Calculated properties

PW91 gives the (001) face of VNb₂CN₂ in #139 (20.0 Å film) (remark: doubtful: it includes the strain energy of another functional's geometry) a surface energy of 0.46 J/m2. SevenNet-0 (machine-learned potential) gives FeNiB (iron nickel boride) in #46 a volume of 8.8 Å³/atom.